Calculations on the NaCl(100)/Sm2O2Te(102) interface with r²SCAN+rVV10 yield a separation work of 0.705 J m-2, a shortest interatomic distance across the interface of 2.33 angstrom and an interface dipole potential of -0.466 eV.
With r²SCAN+rVV10, we obtain for the BeSe(110)/cubic BN(110) interface a separation work of 1.08 J m-2, a shortest interatomic distance across the interface of 1.73 angstrom and an interface dipole potential of -0.0611 eV.
With r²SCAN+rVV10, we obtain for the In(101)/PbO(100) interface (remark: this method failed a lab check: work of separation) a separation work of 0.378 J m-2.
Calculations on the Ge(111)/CrGeTe3(0001) interface with r²SCAN+rVV10 yield a separation work of 0.616 J m-2, a shortest interatomic distance across the interface of 3.31 angstrom and an interface dipole potential of 0.417 eV.
With r²SCAN+rVV10, we obtain for the PdCoO2(01-15)/BaTe(100) interface (remark: this method failed a lab check: work of separation) a separation work of 1.34 J m-2.
With r²SCAN+rVV10, we obtain for the Au(110)/hexagonal CdS(10-10) interface (remark: this method failed a lab check: work of separation) a separation work of 1.08 J m-2.
Calculations on Pnma CaTiO3(100) on F-43m ZnS(110) with r²SCAN+rVV10 yield a separation work of 1.11 J m-2, a shortest interatomic distance across the interface of 2.01 angstrom and an interface dipole potential of -1.50 eV.
Calculations on the TiSi2(001) (Fddd)/CaO(100) interface with r²SCAN+rVV10 (remark: this method failed a lab check: work of separation) yield a separation work of 0.911 J m-2.
Calculations on the Al(111)/cubic ZnS(111)A interface, lattice match 2 with r²SCAN+rVV10 (remark: this method failed a lab check: work of separation) yield a separation work of 1.04 J m-2.
With r²SCAN+rVV10, we obtain for the NaCl(110)/Ga2AsP(112) [zincblende (110)] interface, lattice match 3 a separation work of 0.700 J m-2, a shortest interatomic distance across the interface of 2.54 angstrom and an interface dipole potential of -1.53 eV.
With r²SCAN+rVV10, we obtain for the ilmenite-type CaSnO3(0001)/GaS(0001) interface a separation work of 0.299 J m-2, a shortest interatomic distance across the interface of 2.97 angstrom and an interface dipole potential of -0.269 eV.
Calculations on Pm-3m PbTiO3(110) on I-42d CuInS2(110) with r²SCAN+rVV10 yield a separation work of 1.22 J m-2, a shortest interatomic distance across the interface of 2.20 angstrom and an interface dipole potential of -1.17 eV.
Calculations on the CoAl(110)/ScF3(110) interface with r²SCAN+rVV10 (remark: this method failed a lab check: work of separation) yield a separation work of 0.557 J m-2.
With r²SCAN+rVV10, we obtain for the KCl(100)/Cu3AsS4(110) interface a separation work of 0.201 J m-2, a shortest interatomic distance across the interface of 3.19 angstrom and an interface dipole potential of -0.319 eV.
Calculations on I41/amd TiO2(112) on Pnma Bi2S3(100) with r²SCAN+rVV10 yield a separation work of 0.318 J m-2, a shortest interatomic distance across the interface of 2.57 angstrom and an interface dipole potential of 0.474 eV.
Calculations on the ScN(100)/SiC2N4(110) interface with r²SCAN+rVV10 yield a separation work of 0.147 J m-2, a shortest interatomic distance across the interface of 2.25 angstrom and an interface dipole potential of -0.887 eV.
Calculations on the HfS2(0001)/CdTe(110) interface with r²SCAN+rVV10 yield a separation work of 0.191 J m-2, a shortest interatomic distance across the interface of 3.55 angstrom and an interface dipole potential of 0.102 eV.
With r²SCAN+rVV10, we obtain for the SnF3(100)/FeSi(100) interface a separation work of 0.598 J m-2, a shortest interatomic distance across the interface of 1.96 angstrom and an interface dipole potential of 1.01 eV.
With r²SCAN+rVV10, we obtain for tetragonal zirconia-type HfO2(001) with a Mo(110) overlayer (remark: this method failed a lab check: a work of adhesion's change between two substrates) an ideal work of separation (W_sep) of 2.12 J m-2, an effective work of adhesion min(W_sep, 2γ_metal) of 2.12 J m-2 and a Young–Dupré contact angle of 112 °.
With r²SCAN+rVV10, we obtain for the ScSi(010)/Ru7B3(10-10) interface, lattice match 2 a separation work of 4.09 J m-2, a shortest interatomic distance across the interface of 2.19 angstrom and a contact potential Vc of -2.14 eV.
Calculations on the YbHg(111)/Na3Sb(0001) interface with r²SCAN+rVV10 (remark: this method failed a lab check: work of separation) yield a separation work of 1.04 J m-2.
With r²SCAN+rVV10, we obtain for the InSe(0001) (P63/mmc)/InS(010) interface, lattice match 2 a separation work of 0.218 J m-2, a shortest interatomic distance across the interface of 3.52 angstrom and an interface dipole potential of -0.151 eV.
With r²SCAN+rVV10, we obtain for the TaS2(0001)/Nb4AlC3(0001) interface a separation work of 2.89 J m-2, a shortest interatomic distance across the interface of 2.46 angstrom and a contact potential Vc of 1.48 eV.
Calculations on the NiO(100)/CrN(100) interface with r²SCAN+rVV10 yield a separation work of 3.30 J m-2, a shortest interatomic distance across the interface of 2.07 angstrom and an interface dipole potential of -0.457 eV.
Calculations on the BeO(11-20)/RbCaF3(100) interface with r²SCAN+rVV10 yield a separation work of 1.12 J m-2, a shortest interatomic distance across the interface of 1.69 angstrom and an interface dipole potential of 2.92 eV.
With r²SCAN+rVV10, we obtain for the V(110)/rhombohedral GeTe(11-20) interface (remark: this method failed a lab check: work of separation) a separation work of 2.75 J m-2.
With r²SCAN+rVV10, we obtain for the BaS(100)/PrBr3(11-20) interface a separation work of 0.191 J m-2, a shortest interatomic distance across the interface of 3.45 angstrom and an interface dipole potential of -0.0557 eV.
Calculations on the MgCl2(0001)/ZnSiO3(110) interface with r²SCAN+rVV10 yield a separation work of 0.244 J m-2, a shortest interatomic distance across the interface of 2.91 angstrom and an interface dipole potential of -0.378 eV.
Calculations on the CaO(100)/Mg2Sn(111) interface with r²SCAN+rVV10 yield a separation work of 0.800 J m-2, a shortest interatomic distance across the interface of 2.02 angstrom and an interface dipole potential of -1.74 eV.
Calculations on the V2O5(001)/ScCl3(0001) interface with r²SCAN+rVV10 yield a separation work of 0.148 J m-2, a shortest interatomic distance across the interface of 3.12 angstrom and an interface dipole potential of 0.0109 eV.
Calculations on the NaBr(100)/BaGeO3(001) interface with r²SCAN+rVV10 yield a separation work of 0.374 J m-2, a shortest interatomic distance across the interface of 2.28 angstrom and an interface dipole potential of 0.832 eV.
With r²SCAN+rVV10, we obtain for the cubic ZnS(110)/Ba2NF(10-14) interface a separation work of 1.02 J m-2, a shortest interatomic distance across the interface of 1.90 angstrom and an interface dipole potential of 3.66 eV.